Calculated properties

monoclinic Al$_{5}$PSbAs$_{3}$ (Cm) | revPBE+D3(BJ) (remark: doubtful: it includes the strain energy of another functional's geometry) | ΔE$_{mix}$ vs. Imm2 Al$_{5}$PAs$_{4}$ and Imm2 Al$_{5}$PSb$_{4}$ 12.32 meV atom⁻¹
AlB2N3 (Cm), neutral Al-on-B antisite, 36-atom cell, from the pure elements | rev-vdW-DF2 | E$_{f}$ 1.1 eV
tetragonal TaTiC$_{2}$ (P4/mmm), (110) facet, 8.8 Å film | DFT-PBEsol (remark: doubtful: it includes the strain energy of another functional's geometry) | surface formation energy 1.8 J m-2
WMo (Cmmm), (100) surface, 4.7 Å film | PET-MAD-S 1.6 (machine-learned potential) | surface formation energy 4.0 J m-2
rhombohedral InScGa$_{2}$O$_{6}$ (R3), Al replacing Sc, 1 in 4 | vdW-DF-C09 | calculated widest DOS gap near the Fermi level E$_{F}$ 2.741 eV | calculated E$_{gap}$ (HOMO-LUMO) 2.741 eV
trigonal Cu$_{2}$GaInO$_{4}$ (P-3m1), neutral vacancy on the Ga sublattice, 32-atom cell | DFT-HSE06 (remark: doubtful) | calculated widest DOS gap near the Fermi level E$_{F}$ 0.453 eV
α′-Ag$_{3}$In, (111) facet, 9.6 Å film | DFT (LDA) (remark: doubtful) | N(E) within ~0.2 eV of E$_{F}$ 0.404 states/eV per atom
rhombohedral CoNiSi$_{4}$ (R-3m), (11-20) facet, 3.8 Å film | vdW-DF-C09 | work function Φ 4.6 eV
monoclinic Hf$_{2}$Sn$_{2}$S$_{3}$Te$_{5}$ (Pm) | r2SCAN+D3(BJ) | N(E) within ~0.4 eV of E$_{F}$ 0.254 states/eV per atom
tetragonal Ti$_{2}$NbN$_{3}$ (I4/mmm) | PET-OMAD-S (machine-learned potential) | G$_{Hill}$ 145.6 GPa | aggregate Young's modulus Y (VRH) 367.8 GPa | elastic constant C$_{11}$ 443.8 GPa | elastic constant C$_{12}$ 231.9 GPa | elastic constant C$_{13}$ 99.28 GPa | elastic constant C$_{33}$ 581.3 GPa
HfGeSi2O8 (Pmm2), neutral H interstitial, 24-atom cell | DFT-PBEsol | largest atomic shift in the host crystal 0.182 Å
monoclinic WReS$_{3}$Te (P2$_{1}$/m) | r2SCAN+rVV10 | E$_{f}$ -0.5 eV/atom
orthorhombic Cs$_{2}$PdHgI$_{5}$Cl (Fmm2) | DFT-PBE (remark: doubtful) | direction-averaged hole mass m$_{h}$ (harmonic mean) 1.307 mₑ
rhombohedral SnGe$_{3}$ (R3m), (11-20) facet, 8.5 Å film, hydrogen-capped | r2SCAN+D3(BJ)-ATM (remark: doubtful: it includes the strain energy of another functional's geometry) | excess energy per unit surface area vs. the bulk and free H$_{2}$ molecules 0.385 J m-2
Zn2SnSiO6 (R3) | DFT-PBEsol | B$_{0}$ 216 GPa
rhombohedral MgZnSSe (R3m), (11-20) facet, 8.0 Å film | DFT-r2SCAN | ionization potential 6.3 eV
Ga3Al2P5 (R3m) | DFT-PBEsol | V/N 20 Å³ per atom
BiSbSeTe2 (C2/m), sheet, 2 layers | PBE+D3(BJ) | electron affinity 4.4 eV
Pt2AgZn (Pmmm), neutral Pt-on-Zn antisite, under +1% of biaxial strain in the (100) plane ({100} on the underlying tetragonal axes), 32-atom cell | DFT-PBEsol | N(E) within ~0.4 eV of E$_{F}$ 0.450 states/eV per atom
tetragonal MgIn (P4/mmm) | PET-OMat-S (machine-learned potential) (remark: doubtful: it relaxed to a cell whose proportions differ from the given one's by over 8%) | E$_{f}$ -0.1 eV/atom
rhombohedral MoS$_{2}$, 2D form, 4 layers | PBE+D3(BJ) (remark: doubtful) | electron affinity 4.2 eV; vs experimental value: MoS2 (P63/mmc): electron affinity = 4 eV
Fe2AsCl (P4mm), sheet, 1 layer | rev-vdW-DF2 | N(E) within ~0.2 eV of E$_{F}$ 0.467 states/eV per atom | spin polarization around the Fermi energy 36.65 % | largest single-site spin moment (m$_{max}$) 2.290 μB
monoclinic In$_{3}$GaTe$_{4}$ (Pm), 2D form, 3 layers | r2SCAN+D3(BJ) (remark: doubtful) | electron affinity 4.2 eV
MoFe2B4, (001) film, about 12 Å thick, with Os for the outermost Fe | DFT-PBEsol | work function Φ 5.3 eV